Task: estimate the DFT-r2SCAN result for CrAl$_{4}$ in No. 8.
Answer: formation energy -0.10 eV per atom
In the lab, CrAl4 (phase not stated) shows a formation enthalpy of -16.4 kcal/mol, or -0.142 eV/atom (298 K).

Task: estimate the DFT-r2SCAN result for Ba$_{3}$La$_{2}$Ti$_{2}$Nb$_{2}$O$_{15}$ in No. 164.
Answer: formation energy -3.38 eV per atom

Task: estimate the DFT-r2SCAN result for NaSn$_{3}$Se$_{6}$ in No. 11.
Answer: formation energy -0.53 eV per atom

Task: estimate the r2SCANh result for BaMg2 in P63/mmc.
Answer: formation energy -0.10 eV per atom
Measurements on BaMg2 (P63/mmc) find a formation enthalpy of -6.4 kJ/mol (MgZn2 type (C14), 298 K).

Q: What does DFT-r2SCAN give for Hf$_{44}$AgB$_{90}$ in No. 65?
A: The formation energy is -1.02 eV per atom.

Q: What does DFT-r2SCAN give for CeNi2GeN in Cmcm?
A: The formation energy is -0.85 eV per atom.

Task: estimate the DFT-r2SCAN result for scheelite-type YVO4 in I41/a.
Answer: formation energy -3.27 eV per atom

Task: estimate the DFT-PBEsol result for LiRh$_{2}$Si$_{2}$ in No. 127.
Answer: formation energy -0.81 eV per atom